First-principles data

clean Ru(0001), surface Ru atom (bonded to 9 Ru, and to Cl of the adsorbate; level with the adsorbate-free surface's top heavy atom; one of 3 alike) beside reacted HfCp2Cl2 (split into C10H10ClHf (on Ru) and Cl (on Ru)), coverage = 0.99/nm2
functional: PBEsol ΔSCF on r2SCAN+rVV10 geometries
remark: its lab check passed, but had no case like this; other products may be lower
core-level Ru 3d5/2 binding energy (from the Fermi level, calibrated to one measured line): 279.77 eV
core-level Ru 3d5/2 binding-energy shift (relative to the substrate's own line): -0.22 eV

amorphous multicomponent oxide with In, Ga and Zn cations in a mole ratio of 5:1:3, O atom (of a hydroxyl; neighbours In at 2.14 Å (which has 5 O), In at 2.20 Å (6 O), In at 2.60 Å (5 O); H at 1.000 Å; 1.0 Å from the defect) at an O vacancy holding two H (charge +2; as one H on metal and a hydroxyl; the missing O was bonded to 3 In and 1 Zn; nearest metals In at 2.1 Å, In at 2.1 Å, In at 2.6 Å, Zn at 2.7 Å and In at 3.6 Å)
functional: LAK on r2SCAN geometries
remark: such values missed their lab check; a learned potential made the glass; includes a lasting rearrangement of the glass
quadrupole coupling C_Q of ¹⁷O: -4.78 MHz
field-gradient asymmetry η: 0.48